{"formula": "single cobalt adatom on Mo(110) whose surface layer is a quarter Al", "xc": "r2SCAN+rVV10", "remark": "functionals disagree on its spin; the added element's arrangement is assumed", "nearest-neighbor Mo distance at the saddle point of the minimum-barrier hop [Å]": 2.32, "elevation above the unadsorbed surface's outermost atom at the activated state of the easiest hop [Å]": 1.73, "Bader charge at the saddle point for the most favorable hop [e]": -0.49, "size of the adatom's Hirshfeld spin moment at the activated state of the easiest hop [μ_B]": 2.04}